Computed values

Task: estimate the PET-OMAD-S (machine-learned potential) result for monoclinic ZrHfPd2Si4 (Pm).
Answer: minimum optical phonon frequency ω_min at the Γ point (imaginary modes negative) 72.39 cm-1

Task: estimate the PBEsol result for trigonal Hg3Be5S7Se (P3m1) (+0.8% biaxial strain in the (10-10) plane) (remark: doubtful: the gap is so narrow that the bands may be inverted).
Answer: average electron effective mass 0.16 m0

Task: estimate the HSE06 result for orthorhombic molybdenum diarsenide (Cmc21).
Answer: density of states within about 0.2 eV of the Fermi energy 0.093 states/eV per atom

Q: What does B3PW91 give for C2H5Cl (P21/c) (at 2 GPa)?
A: The calculated band gap E_g is 7.4 eV.

Task: estimate the r2SCAN+SOC result for Rb2WClI2Br3 (Fmm2) (+0.5% uniaxial strain along [100]).
Answer: calculated band gap E_g 0.0 eV

Q: What does HSE06 give for orthorhombic ZrTaV4 (I212121) (remark: doubtful: it includes the strain energy of another functional's geometry)?
A: The ΔE_f is 0.0 eV atom⁻¹.

Q: What does r2SCAN give for Sr2CaMgCu4Sb4 (C2/m) (+1% biaxial strain in the (001) plane)?
A: The cell length a is 18.41 Å, the b-axis lattice constant is 4.494 Å, the lattice parameter c is 7.696 Å, the crystallographic density D_x is 5.642 g/cm^3, the average distance from each atom to its closest neighbor is 2.788 Å and the shortest bond length from Mg to its first coordination sphere is 3.089 Å.

Task: estimate the r2SCAN result for LiBa2CuP2 (P-6m2).
Answer: average volume per atom 24 A^3/atom

Task: estimate the r2SCAN result for rhombohedral Mg2LaTaO6 (R-3) (+1% uniaxial strain along [11-20]).
Answer: average volume per atom 13 A^3/atom

Task: estimate the r2SCAN result for orthorhombic Cd8SeTe7 (Pmm2).
Answer: ΔE_f -0.6 eV atom⁻¹

Q: What does PBEsol give for tetragonal IrPtNi4Al6 (I4mm)?
A: The average volume per atom is 13 A^3/atom.

Task: estimate the rev-vdW-DF2 result for orthorhombic carbon ditelluride (Cmce).
Answer: average volume per atom 32 A^3/atom

Q: What does HLE17 give for trigonal Re3S4Se2 (P3m1)?
A: The calculated band gap E_g is 0.0 eV.

Task: estimate the r2SCAN result for In2Ga2BAs5 (Cm) (+2% uniaxial strain along [100]).
Answer: average volume per atom 23 A^3/atom

Q: What does r2SCAN give for monoclinic Rb2ScSbSe4 (P2/m)?
A: The average electron effective mass is 0.36 m0.

Q: What does SevenNet-l3i5 (machine-learned potential) give for hexagonal Y3O (P6322)?
A: The elastic stiffness coefficient c44 is 10.20 GPa, the ν_VRH is 0.429, the polycrystalline longitudinal sound velocity is 4.463 km s⁻¹, the polycrystalline shear wave velocity is 1.571 km s⁻¹ and the θ_D from the mean sound velocity is 189.8 K.

Q: What does HSE12s give for Mg2NiCu (Fm-3m)?
A: The calculated band gap E_g is 0.0 eV.

Q: What does AM05 give for InMnGaCl6 (P312) (no spin) (remark: doubtful: it includes the strain energy of another functional's geometry)?
A: The energy difference ΔE with respect to the ferromagnetically initialised state is 1760 meV per Mn atom.

Q: What does PBEsol give for cubic Sr2NbIrO6 (Fm-3m)?
A: The minimum optical phonon frequency ω_min at the Γ point (imaginary modes negative) is -126.6 cm-1, the one-third of the trace of the high-frequency dielectric tensor is 7.655, the long-wavelength index of refraction (isotropic average) is 2.767 and the optical anisotropy Δn (n_e − n_o) is 0.000.

Q: What does PBEsol give for Cs3SbF6 (R3)?
A: The calculated lowest direct bandgap is 4.476 eV.

Q: What does MACE-MPA-0 (machine-learned potential) give for monoclinic FePd2PtNi4 (P2/m)?
A: The ΔE_f is 0.0 eV atom⁻¹.

Q: What does GFN1-xTB (tight binding) give for tetragonal SnGeSi4N8 (I-4)?
A: The orientationally averaged effective hole mass (harmonic average) is 2.108 m0, the polycrystalline shear modulus in the Voigt-Reuss-Hill approximation is 70.97 GPa, the Hill-averaged Young's modulus is 185.9 GPa, the elastic stiffness coefficient c11 is 233.6 GPa and the elastic stiffness coefficient c12 is 139.5 GPa.

Q: What does PBEsol give for rhombohedral LiRhSe2 (R-3m)?
A: The orientationally averaged effective hole mass (harmonic average) is 1.796 m0.

Task: estimate the PBEsol result for tetragonal Hf3B2 (P4/mbm) (on the lattice of Ta3B2).
Answer: density of states within about 0.2 eV of the Fermi energy 0.767 states/eV per atom, polycrystalline shear modulus in the Voigt-Reuss-Hill approximation 138.1 GPa, Hill-averaged Young's modulus 355.0 GPa, elastic stiffness coefficient c11 458.1 GPa, elastic stiffness coefficient c12 163.9 GPa and elastic stiffness coefficient c13 208.0 GPa

Task: estimate the r2SCAN result for tetragonal dialuminum monoxide (I41/amd).
Answer: crystallographic density D_x 3.108 g/cm^3, average distance from each atom to its closest neighbor 1.832 Å, cell length a 4.873 Å, lattice parameter c 6.296 Å and average Al-site bond length (3 nearest neighbors) 2.244 Å

Q: What does PBEsol give for Ni3In (P63/mmc) (at 8 GPa)?
A: The average volume per atom is 12 A^3/atom.

Q: What does PBEsol give for rhombohedral Pd3Pt2Fe3 (R-3m) (remark: not the ground state)?
A: The ΔE_f is 0.0 eV atom⁻¹.

Q: What does PBEsol give for SrAgAsS4 (I-4) (remark: doubtful: it relaxed to a cell whose proportions differ from the given one's by over 8%)?
A: The average volume per atom is 27 A^3/atom.

Task: estimate the HSE06 result for rhombohedral LaAlS3 (R-3c).
Answer: average volume per atom 20 A^3/atom

Q: What does PET-OMat-S (machine-learned potential) give for hexagonal HoFe3Zn2 (P6/mmm)?
A: The average volume per atom is 15 A^3/atom.

Q: What does r2SCAN give for Ba3Be3As2PH3 (R3)?
A: The average electron effective mass is 0.81 m0.

Task: estimate the vdW-DF-C09 result for HfZrTi2Ge8 (Pmm2).
Answer: calculated band gap E_g 0.0 eV